Simulation summary

- (001) surface of monoclinic ZrO₂, hydroxylated with 7.5 bridging OH per nm², reaction O-TiCl3* + H2O → O-TiCl2(OH)* + HCl (co-reactant's ligand exchange; following O-H* + TiCl4 → O-TiCl3* + HCl; the grafted Ti is bonded to two O and one OH of the surface), periodic cell with a 1.07 nm² cross section: r2SCAN+rVV10 post-reaction bond distance R(Ti-O) of the newly formed bond 2.01 Å, post-reaction bond distance R(H-O) of the newly formed bond 0.96 Å